Simulation summary

* Sc3Rh2, (0001) slab, thickness ≈ 11 Å: HSE06 calculated band gap 0.00 eV
* (001) Zr5S2 surface (C2/c), 12.7 Å slab: r²SCAN calculated band gap 0.00 eV
* CsNaPH (P3m1), (11-20) surface, 5.1 Å film: HSE06 calculated band gap 1.00 eV
* AlBiSe (P21/m), sheet, 1 layer: HSE06+D3 calculated band gap 1.67 eV
* ZrTiGe2Te2 (P4mm): HSE06 calculated band gap 0.00 eV
* AgZnGaSe3 (Cm), (010) surface, 6.0 Å film: N12-SX calculated band gap 2.45 eV
* (10-10) NaIrS2 surface (P-3m1), 15.7 Å slab: GGA-PBEsol calculated band gap 0.20 eV
* MgTaPt2, (110) slab, approximately 12 Å thick, with Zn on the outermost Mg sites: HSE06 calculated band gap 0.00 eV
* (110) Ti2VFe surface (P4/mmm), 4.1 Å slab: HSE06 calculated band gap 0.00 eV
* (110) Sr2CaBN3 surface (P4/mmm), 10.4 Å slab: HSE06 calculated band gap 1.68 eV
* (001) SrZrO3 surface (C2/c), 11.1 Å slab: HSE06 calculated band gap 4.75 eV
* V4C3 (R-3m), (11-20) surface, 7.2 Å film: LDA calculated band gap 0.00 eV
* AlVO4 (Cmcm): revTPSS calculated band gap 3.25 eV
* Na3HClF (C2/m): HSE06 calculated band gap 4.67 eV
* Li2SnF6 (P42/mnm), (001) surface, 9.2 Å film: HSE06 calculated band gap 7.85 eV
* Ti3Ni4Si4 (Immm): HSE06 calculated band gap 0.00 eV
* Cs4Mg2SnSi (Amm2): HSE06 calculated band gap 0.70 eV
* Ca2Pd2Cu, (100) slab, slab thickness of about 7 Å, indexed in the ordered cell, Ca atoms nearest the surface replaced with Ba: r²SCAN calculated band gap 0.00 eV
* (110) GaAl2P3 surface (C2221), 15.5 Å slab: HISS calculated band gap 1.80 eV
* Ti2In2N (R-3m): r2SCAN+SOC calculated band gap 0.00 eV
* HgTl, (110) slab, approximately 11 Å thick, with Li on the outermost Hg sites: r²SCAN calculated band gap 0.00 eV
* (110) ordered Hf0.8Zr0.2C surface (I4/m), 10.3 Å slab: HSE06 calculated band gap 0.00 eV
* (101) PtIn4 surface (P4/nbm), 6.4 Å slab: GGA-PBEsol calculated band gap 0.00 eV
* TiSb2P2 (Amm2): rMS-RPBEl calculated band gap 0.00 eV